First-principles data

GGA-PBEsol predicts that CaFe₄Hf [#216] has a ρ of 8.616 g cm⁻³, a ⟨d_NN⟩ of 2.606 angstrom, a length of lattice vector a of 6.984 angstrom and an average distance from the Hf site to its 16 nearest neighbors of 2.927 angstrom.
GGA-PBE predicts that AlBP₂ [#156] has a ρ of 2.565 g cm⁻³, a ⟨d_NN⟩ of 2.094 angstrom, a length of lattice vector a of 3.520 angstrom, a cell length c of 6.019 angstrom and an average distance from the Al site to its 4 nearest neighbors of 2.302 angstrom.
In the lab, MgF2 (sellaite, rutile type, P42/mnm) shows a density of 3.177 g/cm³ (291 K, X-ray diffraction). GGA-PBEsol predicts that fluorite-type MgF2 [Fm-3m] has a ρ of 3.436 g cm⁻³, a ⟨d_NN⟩ of 2.138 angstrom, a length of lattice vector a of 4.938 angstrom and an average distance from the Mg site to its 8 nearest neighbors of 2.138 angstrom.
Experimentally, TaC (fcc, Fm-3m) has a density of 14.5 g/cm³. GGA-PBE gives tantalum monocarbide (TaC) [#186] a ρ of 11.36 g cm⁻³, a ⟨d_NN⟩ of 2.086 angstrom, a length of lattice vector a of 3.429 angstrom, a cell length c of 22.16 angstrom and an average distance from the Ta site to its 4 nearest neighbors of 2.092 angstrom.
r2SCAN meta-GGA predicts that BrCsGeI₂ [#123] has a ρ of 4.516 g cm⁻³, a ⟨d_NN⟩ of 3.122 angstrom, a length of lattice vector a of 5.972 angstrom, a cell length c of 5.561 angstrom and an average distance from the Ge site to its 6 nearest neighbors of 2.917 angstrom.
GGA-PBE gives C₂HfNb [#123] a ρ of 10.32 g cm⁻³, a ⟨d_NN⟩ of 2.278 angstrom, a length of lattice vector a of 3.230 angstrom, a cell length c of 4.557 angstrom and an average distance from the Hf site to its 6 nearest neighbors of 2.282 angstrom.
GGA-PBEsol gives In2Ga3YN6 [P3m1] a ρ of 6.144 g cm⁻³, a ⟨d_NN⟩ of 2.003 angstrom, a length of lattice vector a of 3.394 angstrom, a cell length c of 16.58 angstrom and an average distance from the Y site to its 4 nearest neighbors of 2.182 angstrom.
r2SCAN meta-GGA gives cubic Laves phase Au₂Pb ((001) plane strained biaxially by +1.6%) (remark: doubtful: the k-mesh, or the interpolation on it, may be too coarse) a ρ of 15.14 g cm⁻³ and a perpendicular strain ε_⊥ along the (001) normal of -1.905 %.
r2SCAN meta-GGA predicts that BiScAlN3 [P3m1] has a ρ of 7.421 g cm⁻³, a ⟨d_NN⟩ of 2.226 angstrom, a length of lattice vector a of 3.209 angstrom, a cell length c of 8.105 angstrom and an average distance from the Bi site to its 6 nearest neighbors of 2.516 angstrom.
r2SCAN meta-GGA gives Ba₂LaO₆Ru [#148] a ρ of 6.467 g cm⁻³, a ⟨d_NN⟩ of 2.165 angstrom, a length of lattice vector a of 6.083 angstrom, a cell length c of 14.68 angstrom and a minimum Ru–neighbor distance d_min of 1.963 angstrom.
GGA-PBE gives Sr2TiSnO6 [Fm-3m] a ρ of 5.566 g cm⁻³, a ⟨d_NN⟩ of 2.151 angstrom, a length of lattice vector a of 8.054 angstrom and an average distance from the Sr site to its 12 nearest neighbors of 2.848 angstrom.
As measured, unstrained RuSi (β, B2, Pm-3m) has a density of 8.5 g/cm³. GGA-PBE gives CsCl-type ruthenium monosilicide [#221] (uniaxial [110] strain of -1%) a ρ of 8.493 g cm⁻³, a ⟨d_NN⟩ of 2.527 angstrom, a smallest first-neighbour distance of silicon of 2.527 angstrom, a maximum distance from Si to its first-shell neighbors of 2.555 angstrom and an average Poisson strain of 0.382 %.